First-principles data

| formula | symmetry | case | functional | remark | result |
|---|---|---|---|---|---|
| rhombohedral TiMo2Si2C5 | R3m | point defect In_Ti, 1 of 4 replaced | r²SCAN+SOC | - | ΔE_sub 3.16 eV |
| NiTe | R3m | sheet, 3 layers | rVV10 | - | DOS within ~0.2 eV of E_F 0.803 states/eV per atom |
| triclinic NaIBr3(100) slab | P-1 | thickness t = 11.1 Å | r2SCAN | - | electron affinity χ 4.86 eV |
| monoclinic In3Al2P3Sb2 | Cm | - | PET-MAD-S 1.6 (machine-learned potential) | - | shear modulus (VRH average) 30.33 GPa; VRH Young's modulus 77.62 GPa; polycrystalline Poisson's ratio ν (Hill average) 0.280; calculated Vickers hardness (empirical relation) 4.580 GPa; longitudinal sound velocity v_l (polycrystalline) 4.657 km s⁻¹; polycrystalline shear wave velocity 2.576 km s⁻¹ |
| monoclinic Hf3Ta2S2Se8 | Cm | 2D sheet, 1L nanosheet | LDA | - | vacuum work function 5.46 eV |
| tetragonal Ta5Ru(110) slab | P4/mmm | thickness t = 11.3 Å | HSE06 | doubtful: it includes the strain energy of another functional's geometry | specific surface energy 2.84 J/m² |
| cubic Ra2PbTeO6(110) slab | Fm-3m | thickness t = 12.3 Å | r2SCAN | doubtful: the cell isn't fully relaxed | ionization potential 5.20 eV |
| TaNbW14 | Cmmm | - | r2SCAN | - | DOS within ~0.4 eV of E_F 0.375 states/eV per atom |
| rhombohedral Ba2MgAu | R3m | - | PBEsol | - | ΔH_f -0.37 eV atom⁻¹ |
| monoclinic AlB7N4P4 | Cm | - | rVV10 | - | atomic volume 11.2 Å^3/atom |
| tetragonal YSc6Se8 | I4/mmm | point defect S_Se (6-fold site), 1 of 16 replaced | LDA | - | DOS within ~0.4 eV of E_F 0.466 states/eV per atom |
| tetragonal SrCa3Zr4O12 | P-42m | - | r2SCAN | doubtful | hole effective mass m_h* harmonically averaged over directions 0.870 m_0 |